Calculations on InGaMgO₄ (space group R3m) (+1.6% biaxial (0001) strain at constant perpendicular cell length) with PBEsol yield an energy relative to the unstrained cell of 6.323 meV/atom and a mean in-plane stress, positive in tension of 5.559 GPa.